First-principles data

surface reaction Si$_{2}$H$_{6}$(ads) + I(ads) → SiH$_{3}$SiH$_{2}$(ads) + HI(ads) on Si-terminated hexagonal MoSi$_{2}$(10$\bar{1}$1) by rev-vdW-DF2 (remark: the surface itself rearranges) => length of the breaking Si-H bond in the transition state 2.12 Å, forming H-I bond distance at the TS 1.76 Å, absolute value of the transition-state imaginary frequency, frozen slab 177 cm⁻¹, net atomic Bader charges summed over the adsorbate in the transition state -0.01 e, ΔE$_{ZPE}$‡ for the forward reaction -0.09 eV
dissociation of adsorbed SiHN(CH$_{3}$)$_{2}$ into SiN(CH$_{3}$)$_{2}$* and H* on Si-terminated t-WSi$_{2}$(112) (tetragonal) by rev-vdW-DF2 (remark: the barrier may be too low, as DFT didn't follow the whole path) => length of the breaking Si-H bond in the transition state 2.15 Å, absolute value of the transition-state imaginary frequency, frozen slab 76 cm⁻¹, net atomic Bader charges summed over the adsorbate in the transition state -0.42 e, ΔE$_{ZPE}$‡ for the forward reaction -0.05 eV
the reaction SiH3Cl* → SiH2Cl* + H* on Si-terminated MnP-type RhSi(011) (axes b < a < c) by rev-vdW-DF2 => length of the breaking Si-H bond in the transition state 1.59 Å, absolute value of the transition-state imaginary frequency, frozen slab 45 cm⁻¹, net atomic Bader charges summed over the adsorbate in the transition state -0.02 e, ΔE$_{ZPE}$‡ for the forward reaction 0.00 eV
splitting of chemisorbed SiH$_{4}$ into adsorbed SiH$_{3}$ and a hydrogen adatom on Si-terminated NiSi$_{2}$(111) by rev-vdW-DF2 => length of the breaking Si-H bond in the transition state 1.74 Å, absolute value of the transition-state imaginary frequency, frozen slab 566 cm⁻¹, net atomic Bader charges summed over the adsorbate in the transition state -0.21 e, ΔE$_{ZPE}$‡ for the forward reaction -0.07 eV
surface reaction SiHF$_{2}$_ads → SiF$_{2}$_ads + H_ads on single-crystal Rh(111) by rev-vdW-DF2 (remark: the saddle is mainly another motion than the bond's breaking) => length of the breaking Si-H bond in the transition state 1.50 Å, absolute value of the transition-state imaginary frequency, frozen slab 29 cm⁻¹, net atomic Bader charges summed over the adsorbate in the transition state 0.27 e, ΔE$_{ZPE}$‡ for the forward reaction -0.01 eV
the reaction SiHI2* → SiI2* + H* on Co/Si-terminated CoSi2(110) by rev-vdW-DF2 => length of the breaking Si-H bond in the transition state 2.14 Å, absolute value of the transition-state imaginary frequency, frozen slab 513 cm⁻¹, net atomic Bader charges summed over the adsorbate in the transition state -0.05 e, ΔE$_{ZPE}$‡ for the forward reaction -0.06 eV
splitting of chemisorbed SiHCl$_{3}$ into adsorbed SiCl$_{3}$ and a hydrogen adatom on Si-terminated Mo$_{3}$Si(110) by rev-vdW-DF2 (remark: the saddle is mainly another motion than the bond's breaking) => length of the breaking Si-H bond in the transition state 1.53 Å, absolute value of the transition-state imaginary frequency, frozen slab 41 cm⁻¹, net atomic Bader charges summed over the adsorbate in the transition state -0.10 e, ΔE$_{ZPE}$‡ for the forward reaction -0.01 eV
H atom transfer from adsorbed SiHI to the Si-terminated C54-TiSi$_{2}$(111) surface, leaving SiI* by rev-vdW-DF2 => length of the breaking Si-H bond in the transition state 2.07 Å, absolute value of the transition-state imaginary frequency, frozen slab 525 cm⁻¹, net atomic Bader charges summed over the adsorbate in the transition state -0.63 e, ΔE$_{ZPE}$‡ for the forward reaction -0.07 eV